Simulation summary

magnesium lead oxide (MgPbO2) (space group P4/nmm, No. 129), (100) face, 6.0 Å thick
functional: PBE+D3(BJ)
computed smallest direct gap: 1.599 eV

Zn4S3Se (space group P3m1), (11-20) surface, 7.7 Å film
functional: PBEsol
computed smallest direct gap: 2.482 eV

IPPbSr (space group R3m, No. 160), two-dimensional (2D) nanosheet, layer number N = 1
functional: HSE03
computed smallest direct gap: 1.556 eV

BaCdFP (space group P4/nmm, No. 129), (100) face, 6.6 Å thick
functional: HSE06
computed smallest direct gap: 1.520 eV

lead fluoride (PbF2) (space group P2_12_12_1, No. 19), (001) face, 12.1 Å thick
functional: HSEsol
computed smallest direct gap: 5.601 eV
experiment: bulk PbF2 (cubic, Fm-3m): band gap 5.0 eV

rock-salt BaS (space group Fm-3m), (110) surface, 13.3 Å film
functional: PBE0@PBE
computed smallest direct gap: 3.613 eV
experiment: bulk BaS (NaCl structure, Fm-3m): smallest direct gap 3.94 eV (2 K, at X)

hafnium tin sulfide (Hf2SnS6) (space group C2/m, No. 12), two-dimensional (2D) nanosheet, 2 ML
functional: PBE+D3(BJ)
computed smallest direct gap: 1.560 eV

LaTiTaO6 (space group P312)
functional: PBE
computed smallest direct gap: 3.550 eV